Simulation summary

PbGe3Si14C2 (space group Pm), +2% biaxial strain in the (100) plane; GFN1-xTB (tight binding); theoretical electronic band gap 0.00 eV
AuNa2AsS4 (space group No. 31), at the lattice parameters of AgNa2AsS4; hybrid DFT (HSE06); theoretical electronic band gap 2.00 eV